Computed values

Compound; System; Functional; Remark; Result
clean, flat (001) facet of C2/m-structured CuAl with Cu termination; cut with its top layer 1.33 Å above the next (Al/Cu) layer, primitive surface cell, cell with β = 125°; PBEsol + Boltzmann transport; the same calculation in r2SCAN missed its lab check on pure metals; "non-specularity 1 − p of electron scattering (0 if specular) 0.471; direction-averaged (ρ − ρ_bulk)·d per surface of a thick film 10.93 μΩ cm nm; thickness-normalised excess resistivity Δρ·d for one surface of a thick film, current in the [010] direction 5.33 μΩ cm nm; thickness-normalised excess resistivity Δρ·d for one surface of a thick film, current in the [100] direction 16.56 μΩ cm nm; 1 - p, unrelaxed (0 for a specular surface) 0.464; excess resistivity × film thickness per surface, thick-film limit, assuming completely diffuse surface scattering 23.19 μΩ cm nm"
substitutional Ge on one Si site 0.6 Å below the Si-terminated C54-TiSi2(111) surface; lattice parameters a < b < c; rev-vdW-DF2; the clean surface is partly reconstructed; "h_Ge above the clean-surface top atomic plane -0.40 Å; off-site displacement of Ge 0.23 Å; Ge–Si nearest-neighbour distance 2.48 Å; Ge–Ti nearest-neighbour distance 2.51 Å; q_Bader(Ge) -0.64 e; maximum host-atom displacement Δr_max 0.04 Å"